{"compound": "A-type La2O3", "system": "Sc on the La site (ScLa), charge +1, spin 1/2, about Cs symmetry, nucleus: Sc with 4 O at 1.99 to 2.02 Å, part of the defect, 3.15 Å from the atom with the most spin", "method": "DD-PBE0 on HSE06 geometries", "spin density integrated over the atom's Voronoi cell [electrons]": -0.009}
{"compound": "α-Al2O3", "system": "Hf–vacancy complex (HfAl–VAl), charge -3, spin 1/2, about C1 symmetry, nucleus: Hf with 6 O at 1.91 to 2.26 Å, part of the defect and with the most spin", "method": "PBEsol on HSE06 geometries", "spin density integrated over the atom's Voronoi cell [electrons]": 0.591}
{"compound": "4H-SiC", "system": "complex formed by Cl on the C site and vanadium on the Si site, 4H polytype, charge +3, spin 1/2, on the quasi-cubic site of C and the quasi-cubic site of Si, about Cs symmetry, nucleus: V with 4 C at 1.88 to 2.22 Å, 1 Cl at 2.47 Å and 3 Si at 2.57 to 2.62 Å, part of the defect and with the most spin", "method": "r2SCAN on HSE06 geometries", "spin density integrated over the atom's Voronoi cell [electrons]": 0.922}
{"compound": "monoclinic HfO2", "space_group": "P21/c", "system": "C on O's site next to W on Hf's site, charge -2, spin 1, on the O site with 4 Hf at a mean 2.20 Å, about C1 symmetry, nucleus: Hf with 6 O at 2.06 to 2.28 Å and 1 C at 2.17 Å, 3.24 Å from the atom with the most spin", "method": "hybrid DFT (HSE06)", "spin density integrated over the atom's Voronoi cell [electrons]": 0.032, "integrated s spin density inside the atomic PAW sphere [electrons]": 0.001, "local p-channel spin population (PAW-sphere projection) [electrons]": 0.001, "atomic d spin population ρd (PAW sphere) [electrons]": 0.026}
{"compound": "wurtzite GaN", "system": "Mn–F complex (Mn_Ga–F_i), charge +2, spin 1/2, about Cs symmetry, nucleus: F with 2 Ga at 1.91 Å and 1 N at 2.04 Å, part of the defect, 3.1 Å from the atom with the most spin", "method": "PBEsol on HSE06 geometries", "remark": "may be spin-contaminated", "spin density integrated over the atom's Voronoi cell [electrons]": -0.015}
{"compound": "HfZrO4", "space_group": "Pc", "system": "Sc on Hf's site next to Sc on Hf's site, polar orthorhombic phase, Hf and Zr in alternate (001) planes, charge -1, spin 1/2, about C1 symmetry, nucleus: Hf with 7 O at 2.03 to 2.28 Å, 4.67 Å from the atom with the most spin", "method": "hybrid DFT (HSE06)", "remark": "this charge is never the stable one", "spin density integrated over the atom's Voronoi cell [electrons]": 0.001, "local p-channel spin population (PAW-sphere projection) [electrons]": 0.001}
{"compound": "β-Ga2O3", "space_group": "C2/m", "system": "Hf–Li complex (HfGa–LiGa), charge +1, spin 1, on the Ga site with 4 O at a mean 1.84 Å and the Ga site with 6 O at a mean 2.00 Å, about C1 symmetry, nucleus: Ga with 4 O at 1.82 to 1.89 Å, 3.55 Å from the atom with the most spin", "method": "PBEsol on HSE06 geometries", "spin density integrated over the atom's Voronoi cell [electrons]": -0.004}
{"compound": "Si-I", "system": "Au–Li complex (Au_Si–Li_i), charge 0, spin 1, about C3v symmetry, nucleus: Si with 4 Si at 2.33 to 2.36 Å, 3.8 Å from the atom with the most spin, mean of 3 alike", "method": "PBEsol on HSE06 geometries", "remark": "the ground state is unsure", "spin density integrated over the atom's Voronoi cell [electrons]": 0.024}